- monoclinic ZrO2 (space group P21/c), F on O's site next to La on Zr's site: hybrid DFT (HSE06) (remark: shallow levels aren't counted) lowest stable charge 0 e
- baddeleyite-type HfO$_2$, Ba incorporated on the Hf sublattice neighboring interstitial H: hybrid DFT (HSE06) (remark: shallow levels aren't counted) lowest stable charge -3 e
- β-Ga2O3 (space group C2/m), C on O's site next to Fe on Ga's site: hybrid DFT (HSE06) (remark: shallow levels aren't counted) lowest stable charge -2 e
- α-quartz SiO$_2$, As incorporated on the Si sublattice neighboring an O-site vacancy: hybrid DFT (HSE06) (remark: shallow levels aren't counted) lowest stable charge -1 e
- alpha-Al$_2$O$_3$ (space group R$\bar{3}$c, No. 167), Ga incorporated on the Al sublattice: hybrid DFT (HSE06) (remark: some electrons of Ga_Al(-2) may be the host's own; shallow levels aren't counted) lowest stable charge -2 e